crystal & space group & theory & remark & result \\
\hline
tetragonal Ba$_{2}$CrVSO$_{5}$ & No. 107 & LAK & not the ground state; doubtful: it includes the strain energy of another functional's geometry & E$_{f}$ -2.5 eV atom⁻¹ \\
orthorhombic PdCd & No. 62 & DFT (PBEsol) & - & E$_{f}$ -0.4 eV atom⁻¹ \\
triclinic FeTiF$_{6}$ & No. 2 & hybrid DFT (HSE06) & not the ground state & net magnetization 0.0 μ_B/atom \\
Mg2AuAlTe4 & I-42m & PET-OMAD-S (machine-learned potential) & - & lowest Γ-point phonon frequency excluding acoustic modes (imaginary reported as negative) 23.03 cm-1 \\
W2CoNi & Pmm2 & DFT (PBEsol) & - & E$_{f}$ 0.0 eV atom⁻¹ \\
BaSr3H4P4 & Imm2 & PET-MAD-S 1.6 (machine-learned potential) & - & E$_{f}$ -0.8 eV atom⁻¹ \\
tetragonal Sc$_{2}$HfCdC & No. 123 & PET-OMAD-S (machine-learned potential) & - & bulk elastic modulus 109 GPa \\
cubic BaCaAuP & No. 216 & PET-OMAD-S (machine-learned potential) & without LO-TO splitting & maximum zone-center phonon frequency (no LO-TO splitting) 160 cm-1 \\